crystal	space group	method	average DOS within approximately ±0.4 eV of the Fermi level [states/eV per atom]
niobium nitride (NbN)	No. 221	rev-vdW-DF2	0.727